DFT results

amorphous indium gallium oxide with an atomic In:Ga ratio of 1:5, nearest metal to an H on metal at an O vacancy holding one H (charge -1; with two electrons trapped on metals); r²SCAN ΔSCF (remark: not checked against measurements; a learned potential made the glass; without the cell's charged background, about 0.2 eV higher per unit of positive charge; some sites include a lasting rearrangement of the glass; most sites are probably less stable than at charge +1); average Ga 2p binding energy shift for 6 sites occupied by Ga, with respect to the Ga average in the defect-free film -0.14 eV; lowest Ga 2p binding energy shift among 6 Ga sites with respect to the Ga average in the defect-free film -0.38 eV; Ga 2p binding energy minus its mean over Ga atoms in the defect-free film, highest of 6 sites where the atom in question is Ga 0.11 eV
[Ga(C6H5O7)(H2O)3] dissolved in water, octahedral, singlet, ligand bound by 1 alcohol O and 2 carboxyl O, protonated at carboxyl O; ligand, in any protonation state: citrate; ωB97M-V/SMD//B3LYP-D4 with no outer waters; highest occupied MO energy -9.747 eV; orbital energy of the possibly diffuse LUMO 0.455 eV; ΔG_solv (implicit solvent) -358.3 kJ/mol; dipole moment 25.88 D